Relaxed structures from a DFT study of Pb on Ge's site at the 90° Shockley partial in Ge (Fd-3m)

They can include metastable forms and reference structures, such as a clean host or a free molecule. Learned potentials proposed many of the starting structures, and made any amorphous part.

The defect in the dipole's cell (Ge575Pb, charge +2), relaxed in r2SCAN:
576
Lattice="19.6782 -19.7375 0.0104 21.9969 19.7375 -0.0297 0 0 16.0607" pbc="T T T"
Ge 20.506 -16.855 0.017
Ge 22.791 -16.02 0.016
Ge 15.736 -13.565 0.013
Ge 22.693 -13.559 0.01
Ge 18.053 -12.738 0.014
Ge 24.974 -12.696 0.008
Ge 11.01 -10.294 0.017
Ge 18.02 -10.269 0.01
Ge 24.945 -10.251 0.004
Ge 20.341 -9.453 0.007
Ge 20.372 -6.987 0.009
Ge 27.267 -6.995 -0.005
Ge 15.73 -6.162 0.003
Ge 22.696 -6.166 0.003
Ge 29.575 -6.197 0.016
Ge 8.618 -6.14 0.012
Ge 29.609 -3.752 0.025
Ge 36.329 -3.806 -0.014
Ge 8.534 -3.665 0.002
Ge 15.832 -3.692 0.006
Ge 22.804 -3.701 0.005
Ge 3.836 -2.876 0.024
Ge 18.203 -2.884 0.003
Ge 25.135 -2.88 -0.006
Ge 18.518 -0.429 0.013
Ge 1.132 0.413 0.033
Ge 20.85 0.411 -0.009
Ge 35.561 2.816 0.021
Ge 7.676 2.918 -0.002
Ge 21.137 2.867 0.009
Ge 14.359 3.016 0.019
Ge 23.476 3.699 0.011
Ge 37.854 3.705 0.007
Ge 16.661 3.759 0.005
Ge 30.657 6.09 0.01
Ge 16.726 6.197 0.008
Ge 23.614 6.163 0
Ge 33.002 6.938 -0.008
Ge 19.031 7 0
Ge 25.957 6.972 -0.001
Ge 25.988 9.446 0
Ge 12.161 9.455 -0.013
Ge 19.055 9.452 0.003
Ge 14.463 10.249 0.022
Ge 21.359 10.277 -0.005
Ge 28.313 10.283 0.023
Ge 21.323 12.739 -0.006
Ge 28.291 12.756 0.005
Ge 16.728 13.496 -0.013
Ge 23.628 13.562 -0.008
Ge 23.529 16.026 -0.01
Ge 18.902 16.828 -0.012
Ge 3.496 -0.412 0.085
Ge 7.954 0.449 0.075
Ge 30.635 3.581 0.073
Ge 14.436 12.683 0.055
Ge 31.922 -3.006 0.163
Ge 13.926 0.639 0.278
Ge 32.492 -0.674 0.709
Ge 11.605 0.647 1.308
Ge 34.805 -0.646 1.735
Ge 11.043 2.999 1.844
Ge 12.2 -6.085 1.945
Ge 12.235 -3.58 1.878
Ge 24.338 0.403 1.935
Ge 8.719 7.065 1.94
Ge 17.062 -16.856 2.03
Ge 19.353 -16.017 2.029
Ge 19.233 -13.557 2.019
Ge 26.125 -13.526 2
Ge 14.506 -12.798 2.018
Ge 21.537 -12.734 2.016
Ge 14.501 -10.3 2.011
Ge 21.5 -10.273 2.012
Ge 28.377 -10.25 1.983
Ge 16.838 -9.466 2.019
Ge 30.693 -9.498 2.003
Ge 9.841 -9.436 2.027
Ge 23.804 -9.442 2.012
Ge 30.684 -7.079 2.008
Ge 16.873 -6.985 2.023
Ge 23.832 -6.986 2.011
Ge 9.847 -6.927 2.015
Ge 19.217 -6.173 2.017
Ge 26.142 -6.171 2.003
Ge 5.037 -3.682 2.04
Ge 19.326 -3.703 2.023
Ge 26.235 -3.715 2.005
Ge 35.227 -3.035 2.014
Ge 21.674 -2.879 2.009
Ge 28.548 -2.915 2.04
Ge 7.362 -2.826 2.046
Ge 14.677 -2.82 1.99
Ge 28.81 -0.452 1.955
Ge 21.967 -0.421 1.991
Ge 17.488 0.418 2.042
Ge 39.376 0.414 1.992
Ge 4.269 2.888 2.016
Ge 17.713 2.877 2.021
Ge 24.658 2.859 1.992
Ge 34.179 3.528 2.001
Ge 27.055 3.643 1.983
Ge 20.031 3.7 2.016
Ge 6.515 3.767 1.982
Ge 13.272 3.894 1.999
Ge 27.133 6.127 1.995
Ge 34.162 6.05 1.993
Ge 20.151 6.16 2.01
Ge 13.301 6.3 2.013
Ge 29.494 6.921 2.034
Ge 15.613 7.028 2.015
Ge 22.47 6.991 2.006
Ge 29.51 9.429 2.015
Ge 15.616 9.457 2.025
Ge 22.506 9.456 2.008
Ge 17.911 10.273 2.01
Ge 24.827 10.278 2.004
Ge 17.872 12.719 2.009
Ge 24.802 12.748 2.004
Ge 20.161 13.55 2.003
Ge 27.119 13.588 2.01
Ge 20.057 16.005 1.995
Ge 22.339 16.843 1.996
Ge 22.023 19.309 2.005
Ge 32.977 -6.296 2.104
Ge 15.176 -0.388 2.089
Ge 4.674 0.434 2.09
Ge 31.715 2.759 2.136
Ge 32.96 -3.875 2.167
Ge 7.087 -0.355 2.2
Ge 31.104 0.348 2.42
Ge 11.74 -0.36 3.609
Ge 35.767 0.347 3.832
Ge 11.132 -2.768 3.912
Ge 38.179 -0.441 3.94
Ge 27.665 0.378 3.934
Ge 9.891 3.851 3.866
Ge 9.874 6.275 3.925
Ge 20.523 -16.85 4.034
Ge 22.803 -16.012 4.034
Ge 15.727 -13.585 4.02
Ge 22.69 -13.558 4.024
Ge 18.047 -12.753 4.023
Ge 24.979 -12.73 4.018
Ge 11.007 -10.306 4.028
Ge 18.019 -10.284 4.021
Ge 24.938 -10.283 4.016
Ge 20.34 -9.463 4.019
Ge 27.232 -9.469 3.998
Ge 13.334 -9.432 4.009
Ge 20.374 -6.998 4.019
Ge 27.233 -7.039 4.009
Ge 13.351 -6.927 3.987
Ge 29.544 -6.311 4.011
Ge 22.693 -6.169 4.016
Ge 8.687 -6.056 4.033
Ge 15.712 -6.135 4.027
Ge 29.569 -3.905 4.024
Ge 36.339 -3.78 4.048
Ge 15.788 -3.652 4.037
Ge 22.801 -3.708 4.013
Ge 8.674 -3.534 4.026
Ge 3.807 -2.882 4.035
Ge 18.18 -2.868 4.03
Ge 25.122 -2.886 4.007
Ge 3.479 -0.419 4.04
Ge 25.351 -0.427 3.981
Ge 1.155 0.423 4.015
Ge 20.87 0.41 4.033
Ge 28.163 2.811 4.033
Ge 35.493 2.82 3.98
Ge 14.289 2.905 3.984
Ge 21.165 2.868 4.015
Ge 7.624 3.017 4.017
Ge 16.599 3.707 4.019
Ge 23.514 3.694 4
Ge 37.816 3.682 3.99
Ge 16.701 6.162 4.022
Ge 23.628 6.165 4.007
Ge 32.999 6.921 4.01
Ge 19.012 6.978 4.014
Ge 25.972 6.978 4
Ge 12.163 7.067 4.017
Ge 19.043 9.433 4.014
Ge 12.155 9.486 4.022
Ge 26.008 9.46 4.006
Ge 14.473 10.232 4.042
Ge 21.346 10.267 4.014
Ge 28.345 10.295 4.014
Ge 21.313 12.728 4.011
Ge 28.343 12.794 4.007
Ge 16.726 13.513 4.027
Ge 23.616 13.551 4.008
Ge 23.509 16.012 4.003
Ge 18.906 16.841 4.001
Ge 18.5 -0.413 4.089
Ge 14.032 0.442 4.067
Ge 30.645 6.08 4.078
Ge 14.455 12.652 4.075
Ge 31.801 -3.013 4.181
Ge 30.608 3.574 4.15
Ge 8.051 0.629 4.303
Ge 31.238 -0.66 4.719
Ge 10.361 0.637 5.344
Ge 28.914 -0.65 5.746
Ge 39.357 0.405 5.944
Ge 10.923 2.978 5.875
Ge 17.03 -16.865 6.028
Ge 19.331 -16.031 6.035
Ge 19.222 -13.567 6.035
Ge 26.123 -13.51 6.041
Ge 14.553 -12.746 6.027
Ge 21.527 -12.746 6.033
Ge 14.525 -10.266 6.014
Ge 21.489 -10.285 6.03
Ge 28.384 -10.26 6.002
Ge 16.857 -9.451 6.026
Ge 23.793 -9.461 6.022
Ge 30.687 -9.466 6.038
Ge 9.839 -9.444 6.037
Ge 16.888 -6.98 6.024
Ge 23.813 -7.01 6.025
Ge 30.68 -7.045 6.043
Ge 9.846 -6.938 6.035
Ge 19.228 -6.171 6.024
Ge 26.119 -6.208 6.016
Ge 12.193 -6.093 6.011
Ge 26.18 -3.77 6.02
Ge 5.02 -3.703 6.029
Ge 19.34 -3.707 6.025
Ge 12.222 -3.591 5.986
Ge 28.483 -3.028 6.005
Ge 21.686 -2.878 6.022
Ge 35.172 -2.929 6.028
Ge 7.325 -2.821 6.022
Ge 34.893 -0.458 5.952
Ge 21.985 -0.423 6.033
Ge 24.318 0.418 6.011
Ge 4.274 2.901 6.033
Ge 17.7 2.869 6.027
Ge 24.633 2.874 6.021
Ge 13.232 3.739 6.002
Ge 20.028 3.692 6.013
Ge 27.007 3.683 6.018
Ge 34.319 3.66 6.022
Ge 6.527 3.791 6.047
Ge 34.231 6.137 6.012
Ge 13.269 6.185 6.01
Ge 20.148 6.157 6.021
Ge 27.115 6.155 6.021
Ge 8.735 7.044 5.959
Ge 15.578 6.982 6.032
Ge 22.471 6.981 6.014
Ge 15.599 9.423 6.049
Ge 22.506 9.447 6.017
Ge 29.5 9.454 6.03
Ge 17.902 10.24 6.023
Ge 24.827 10.264 6.014
Ge 17.875 12.685 6.02
Ge 24.797 12.734 6.012
Ge 20.156 13.55 6.017
Ge 27.112 13.569 6.009
Ge 20.061 16.012 6.012
Ge 22.346 16.848 6.011
Ge 22.042 19.318 5.985
Ge 32.983 -6.281 6.084
Ge 32.957 -3.862 6.134
Ge 14.632 -2.819 6.069
Ge 6.807 -0.383 6.133
Ge 4.505 0.432 6.073
Ge 17.315 0.423 6.096
Ge 31.991 2.796 6.117
Ge 29.468 6.963 6.053
Ge 14.892 -0.351 6.205
Ge 32.614 0.381 6.432
Ge 10.231 -0.391 7.623
Ge 27.944 0.338 7.847
Ge 10.858 -2.802 7.919
Ge 36.044 0.374 7.924
Ge 9.893 3.839 7.916
Ge 20.506 -16.855 8.047
Ge 22.79 -16.02 8.047
Ge 15.735 -13.565 8.041
Ge 22.693 -13.559 8.041
Ge 18.053 -12.739 8.044
Ge 24.974 -12.696 8.039
Ge 11.009 -10.295 8.046
Ge 18.019 -10.269 8.04
Ge 24.945 -10.251 8.034
Ge 13.345 -9.456 8.024
Ge 20.341 -9.453 8.037
Ge 27.249 -9.437 8.009
Ge 13.377 -6.967 8.002
Ge 20.372 -6.987 8.039
Ge 27.267 -6.996 8.024
Ge 15.73 -6.163 8.033
Ge 22.695 -6.167 8.033
Ge 29.575 -6.198 8.045
Ge 8.618 -6.141 8.04
Ge 36.323 -3.8 8.012
Ge 8.534 -3.665 8.031
Ge 15.832 -3.692 8.035
Ge 22.803 -3.702 8.035
Ge 18.202 -2.884 8.032
Ge 25.134 -2.881 8.025
Ge 18.517 -0.43 8.039
Ge 25.518 -0.435 7.957
Ge 38.346 -0.439 7.986
Ge 20.848 0.411 8.016
Ge 28.208 2.806 7.984
Ge 35.554 2.817 8.018
Ge 7.676 2.918 8.03
Ge 21.138 2.867 8.025
Ge 14.359 3.016 8.049
Ge 30.627 3.58 8.034
Ge 23.476 3.7 8.015
Ge 37.848 3.705 8.016
Ge 16.661 3.759 8.035
Ge 30.655 6.088 8.043
Ge 16.726 6.197 8.039
Ge 23.612 6.164 8.028
Ge 9.867 6.262 7.969
Ge 33.001 6.936 8.016
Ge 12.167 7.034 8.012
Ge 19.032 7 8.03
Ge 25.955 6.973 8.029
Ge 25.988 9.446 8.028
Ge 12.161 9.456 8.018
Ge 19.055 9.451 8.034
Ge 21.359 10.277 8.025
Ge 28.314 10.281 8.029
Ge 21.323 12.739 8.024
Ge 28.292 12.755 8.022
Ge 16.725 13.501 8.016
Ge 23.629 13.562 8.021
Ge 23.529 16.026 8.02
Ge 18.899 16.829 8.016
Ge 29.61 -3.753 8.052
Ge 3.836 -2.877 8.054
Ge 3.496 -0.412 8.116
Ge 1.132 0.413 8.064
Ge 7.954 0.449 8.106
Ge 14.463 10.249 8.055
Ge 14.435 12.683 8.088
Ge 31.926 -3.011 8.173
Ge 13.926 0.639 8.307
Ge 32.488 -0.676 8.7
Ge 11.606 0.647 9.338
Ge 34.796 -0.638 9.753
Ge 12.237 -3.577 9.908
Ge 11.045 2.999 9.875
Ge 19.231 -13.558 10.049
Ge 26.124 -13.526 10.031
Ge 14.505 -12.797 10.048
Ge 21.535 -12.736 10.046
Ge 14.502 -10.297 10.041
Ge 21.499 -10.274 10.042
Ge 28.377 -10.249 10.014
Ge 16.839 -9.466 10.049
Ge 30.693 -9.497 10.034
Ge 23.803 -9.443 10.042
Ge 30.683 -7.077 10.039
Ge 23.831 -6.988 10.041
Ge 9.849 -6.921 10.043
Ge 19.216 -6.174 10.047
Ge 26.142 -6.173 10.032
Ge 12.202 -6.081 9.974
Ge 26.235 -3.718 10.035
Ge 35.224 -3.027 10.042
Ge 21.67 -2.88 10.038
Ge 14.679 -2.818 10.02
Ge 28.807 -0.455 9.985
Ge 21.959 -0.422 10.018
Ge 24.327 0.4 9.961
Ge 39.37 0.415 10.019
Ge 31.799 2.707 10.014
Ge 4.267 2.888 10.048
Ge 17.718 2.877 10.048
Ge 24.625 2.86 10.006
Ge 34.212 3.524 10.004
Ge 27.004 3.645 9.991
Ge 20.037 3.699 10.04
Ge 6.514 3.767 10.014
Ge 13.275 3.894 10.03
Ge 27.13 6.132 10.029
Ge 34.16 6.053 10.018
Ge 20.151 6.16 10.039
Ge 13.302 6.3 10.044
Ge 15.613 7.029 10.046
Ge 22.47 6.99 10.035
Ge 29.483 6.966 10.045
Ge 8.719 7.065 9.971
Ge 22.508 9.456 10.037
Ge 29.502 9.459 10.029
Ge 17.911 10.274 10.04
Ge 24.828 10.279 10.033
Ge 17.871 12.721 10.038
Ge 24.803 12.748 10.033
Ge 20.16 13.551 10.033
Ge 27.122 13.584 10.035
Ge 20.055 16.006 10.024
Ge 22.337 16.844 10.025
Ge 22.018 19.309 10.034
Ge 17.047 -16.856 10.052
Ge 19.343 -16.019 10.056
Ge 9.843 -9.429 10.054
Ge 16.873 -6.984 10.053
Ge 32.974 -6.286 10.134
Ge 5.039 -3.685 10.067
Ge 19.324 -3.704 10.052
Ge 28.55 -2.918 10.069
Ge 7.362 -2.826 10.076
Ge 15.178 -0.386 10.118
Ge 4.674 0.434 10.121
Ge 17.491 0.418 10.071
Ge 15.616 9.458 10.058
Ge 32.955 -3.862 10.194
Ge 7.087 -0.356 10.23
Ge 31.114 0.332 10.423
Ge 11.742 -0.359 11.64
Ge 11.133 -2.766 11.943
Ge 35.758 0.343 11.862
Ge 9.892 3.852 11.896
Ge 24.979 -12.73 12.049
Ge 24.937 -10.283 12.046
Ge 20.337 -9.467 12.049
Ge 27.232 -9.467 12.029
Ge 13.348 -9.412 12.039
Ge 20.369 -7.003 12.049
Ge 27.234 -7.038 12.04
Ge 13.359 -6.913 12.017
Ge 29.546 -6.307 12.043
Ge 22.687 -6.178 12.046
Ge 22.788 -3.721 12.043
Ge 25.105 -2.908 12.036
Ge 25.314 -0.459 12.009
Ge 38.175 -0.442 11.969
Ge 27.618 0.326 11.959
Ge 1.152 0.422 12.045
Ge 35.488 2.815 12.013
Ge 14.295 2.905 12.014
Ge 21.162 2.869 12.045
Ge 7.625 3.017 12.047
Ge 16.606 3.706 12.05
Ge 23.508 3.694 12.032
Ge 37.81 3.679 12.02
Ge 23.625 6.165 12.038
Ge 9.874 6.276 11.956
Ge 19.013 6.977 12.044
Ge 25.967 6.983 12.031
Ge 33.023 6.965 12.038
Ge 12.164 7.068 12.048
Ge 19.044 9.432 12.043
Ge 26.009 9.465 12.036
Ge 21.348 10.266 12.044
Ge 28.345 10.303 12.045
Ge 21.314 12.727 12.041
Ge 28.343 12.799 12.038
Ge 23.617 13.551 12.038
Ge 23.508 16.012 12.032
Ge 18.905 16.842 12.031
Ge 20.514 -16.851 12.063
Ge 22.796 -16.013 12.064
Ge 15.724 -13.587 12.051
Ge 22.688 -13.558 12.054
Ge 18.044 -12.755 12.054
Ge 11.026 -10.274 12.058
Ge 18.016 -10.286 12.052
Ge 8.688 -6.054 12.063
Ge 15.717 -6.127 12.058
Ge 29.573 -3.901 12.056
Ge 36.337 -3.78 12.074
Ge 15.791 -3.647 12.067
Ge 8.675 -3.533 12.056
Ge 3.807 -2.886 12.065
Ge 18.182 -2.866 12.061
Ge 3.478 -0.421 12.07
Ge 18.5 -0.411 12.119
Ge 14.035 0.443 12.098
Ge 20.87 0.411 12.064
Ge 27.976 2.749 12.054
Ge 16.703 6.161 12.053
Ge 30.648 6.256 12.104
Ge 12.155 9.487 12.053
Ge 14.471 10.239 12.073
Ge 14.451 12.662 12.106
Ge 16.725 13.514 12.056
Ge 31.801 -2.997 12.214
Pb 30.585 3.561 12.214
Ge 8.051 0.629 12.333
Ge 31.24 -0.638 12.752
Ge 10.362 0.637 13.374
Ge 28.912 -0.642 13.775
Ge 10.925 2.979 13.904
Ge 14.527 -10.263 14.045
Ge 28.385 -10.259 14.032
Ge 26.12 -6.208 14.048
Ge 12.196 -6.089 14.042
Ge 12.224 -3.587 14.018
Ge 28.486 -3.023 14.037
Ge 34.912 -0.474 13.992
Ge 24.311 0.415 14.043
Ge 39.352 0.405 13.975
Ge 13.235 3.739 14.031
Ge 34.229 6.144 14.047
Ge 13.27 6.185 14.04
Ge 27.114 6.158 14.047
Ge 8.734 7.045 13.99
Ge 22.472 6.98 14.046
Ge 22.507 9.446 14.049
Ge 24.828 10.265 14.046
Ge 17.875 12.685 14.048
Ge 24.797 12.735 14.043
Ge 20.156 13.55 14.046
Ge 27.114 13.565 14.045
Ge 20.061 16.012 14.042
Ge 22.346 16.848 14.041
Ge 22.039 19.318 14.015
Ge 17.02 -16.866 14.064
Ge 19.324 -16.032 14.068
Ge 19.22 -13.568 14.065
Ge 26.123 -13.51 14.071
Ge 14.553 -12.744 14.058
Ge 21.526 -12.746 14.063
Ge 21.488 -10.285 14.061
Ge 23.793 -9.461 14.053
Ge 30.687 -9.464 14.068
Ge 9.842 -9.436 14.07
Ge 16.859 -9.45 14.057
Ge 16.888 -6.978 14.054
Ge 23.813 -7.01 14.056
Ge 30.68 -7.043 14.074
Ge 9.848 -6.933 14.068
Ge 32.981 -6.269 14.117
Ge 19.228 -6.172 14.055
Ge 26.181 -3.769 14.05
Ge 5.021 -3.706 14.062
Ge 19.339 -3.707 14.057
Ge 21.683 -2.88 14.053
Ge 35.18 -2.938 14.063
Ge 7.325 -2.821 14.053
Ge 14.634 -2.817 14.1
Ge 21.98 -0.424 14.066
Ge 4.504 0.431 14.102
Ge 17.318 0.424 14.128
Ge 4.272 2.9 14.061
Ge 17.704 2.87 14.061
Ge 24.602 2.875 14.069
Ge 20.034 3.692 14.05
Ge 26.961 3.683 14.068
Ge 34.361 3.665 14.083
Ge 6.525 3.791 14.076
Ge 20.149 6.157 14.052
Ge 15.578 6.983 14.061
Ge 29.458 7.009 14.102
Ge 15.599 9.425 14.077
Ge 29.492 9.487 14.079
Ge 17.902 10.24 14.052
Ge 32.954 -3.845 14.173
Ge 6.806 -0.383 14.163
Ge 14.894 -0.349 14.237
Ge 32.096 2.735 14.315
Ge 32.64 0.332 14.502
Ge 10.23 -0.391 15.653
Ge 10.857 -2.802 15.95
Ge 27.944 0.342 15.878
Ge 9.893 3.839 15.944
Ge 27.249 -9.436 16.04
Ge 13.378 -6.967 16.033
Ge 25.519 -0.434 15.986
Ge 38.35 -0.44 16.021
Ge 36.049 0.372 15.965
Ge 28.213 2.809 16.01
Ge 9.867 6.262 15.999
Ge 12.167 7.034 16.042
Ge 13.346 -9.456 16.055
